DFT results

self-supporting (110)-cut sheet of tetragonal anatase (I41/amd) TiO<sub>2</sub> made up of 6 layers of cations, clean surface
functional: HSE06 on r2SCAN+rVV10 geometries
remark: not checked against measurements; the k-mesh can miss a band edge
energy from the valence band maximum to the vacuum level (average of both surfaces): 8.09 eV
mean of the top- and bottom-surface EAs: 3.79 eV
calculated band gap E<sub>g</sub> (counting any surface states): 4.30 eV

unsupported monoclinic θ-Al<sub>2</sub>O<sub>3</sub>(001) film (C2/m, 5 cation layers), bare slab, Miller indices for a 11.8 × 2.9 × 5.6 Å cell
functional: r2SCAN+rVV10
remark: not checked against measurements; the k-mesh can miss a band edge
IE (higher-E<sub>vac</sub> face): 6.86 eV
ionization potential (IP) at the face with the lower vacuum level: 6.52 eV
E<sub>EA</sub> on the high-vacuum-level side of the film: 3.83 eV
electron affinity χ at the face with the lower vacuum level: 3.49 eV
calculated band gap E<sub>g</sub> (counting any surface states): 3.03 eV

unsupported (101) nanosheet comprising 8 cationic layers of orthorhombic Pca21-HfO<sub>2</sub>, top and bottom surfaces each with 1 adsorbed H<sub>2</sub>O per 36 Å² cell, polar direction c
functional: one-shot HSE06 on r2SCAN+rVV10 orbitals and geometries
remark: this method missed its lab check; it may have no barrier to the lower form; sensitive to the arrangement of H; only metastable; the k-mesh can miss a band edge
bulk-referenced IP on the positive side of the polarization: 6.63 eV
ionization energy (IE) from the bulk VBM at the face with negative polarization charge: 8.90 eV

a free-standing (100) film of 12 cation layers cut from tetragonal (P42/nmc) Hf0.5Zr0.5O2, indexed on a 3.6 × 3.6 × 5.2 Å cell, Hf and Zr in alternate planes, bare
functional: r2SCAN+rVV10
remark: not checked against measurements; it may have no barrier to the lower form; only metastable; the k-mesh can miss a band edge
IE (higher-E<sub>vac</sub> face): 6.13 eV
ionization potential (IP) at the face with the lower vacuum level: 5.30 eV
E<sub>EA</sub> on the high-vacuum-level side of the film: 2.73 eV
electron affinity χ at the face with the lower vacuum level: 1.89 eV
calculated band gap E<sub>g</sub> (counting any surface states): 3.40 eV

slab model of the monoclinic ZrO<sub>2</sub> (110) surface (P21/c, free-standing, 8 cation layers), surface peroxide formed by adding 1 O to each face of the 39 Å² cell
functional: r2SCAN+rVV10
remark: the same calculation in HSE06 missed its lab check; the k-mesh can miss a band edge
ionization energy from the bulk VBM averaged over both surfaces: 6.57 eV

unsupported (11-20) nanosheet of 10 cation layers taken from the wurtzite polymorph of GaN (P6_3mc), clean surface
functional: one-shot HSE06 on r2SCAN+rVV10 orbitals and geometries
remark: not checked against measurements; the k-mesh can miss a band edge
energy from the valence band maximum to the vacuum level (average of both surfaces): 6.65 eV
mean of the top- and bottom-surface EAs: 3.60 eV
calculated band gap E<sub>g</sub> (counting any surface states): 3.05 eV